compound & case & theory & remark & result \\
\hline
T-phase (P42/nmc) ZrO2 (110) film with 8 layers of metal ions and vacuum on both sides & indexing cell: 3.6 × 3.6 × 5.2 Å, surface substitution: O → 2 F, count on each face: 2 per 26 Å² cell & r2SCAN+rVV10 & not checked against measurements; it may have no barrier to the lower form; only metastable & (d_1,2 − d_bulk)/d_bulk for cation planes numbered from the surface (mean over both sides of the slab) 7.8 %; (d_2,3 − d_bulk)/d_bulk for cation planes numbered from the surface (mean over both sides of the slab) -2.0 %; (d_3,4 − d_bulk)/d_bulk for cation planes numbered from the surface (mean over both sides of the slab) 0.5 %; (d_4,5 − d_bulk)/d_bulk for cation planes numbered from the surface (mean over both sides of the slab) 0.0 % \\
freestanding AlN thin film with (11-20) orientation and 10 cation layers derived from the wurtzite structure (P63mc) & before adsorption & r2SCAN+rVV10 & this method missed its lab check & (d_1,2 − d_bulk)/d_bulk for cation planes numbered from the surface (mean over both sides of the slab) -15.0 %; (d_2,3 − d_bulk)/d_bulk for cation planes numbered from the surface (mean over both sides of the slab) 3.9 %; (d_3,4 − d_bulk)/d_bulk for cation planes numbered from the surface (mean over both sides of the slab) -1.0 %; (d_4,5 − d_bulk)/d_bulk for cation planes numbered from the surface (mean over both sides of the slab) 0.4 %; (d_5,6 − d_bulk)/d_bulk for cation planes numbered from the surface (mean over both sides of the slab) -0.2 % \\